- bare Cu(111), surface Cu atom (bonded to 9 Cu, and to Ge of the adsorbate; level with the adsorbate-free surface's top heavy atom; one of 3 alike) beside reacted GeCl2 (split into Ge (on Cu) and 2 × Cl (on Cu)), coverage 1.14 per nm²: PBEsol ΔSCF on r2SCAN+rVV10 geometries (remark: its lab check passed, but had no case like this; other products may be lower) core-level Cu 2p3/2 binding energy (from the Fermi level, calibrated to one measured line) 932.96 eV, core-level Cu 2p3/2 binding-energy shift (relative to the substrate's own line) 0.15 eV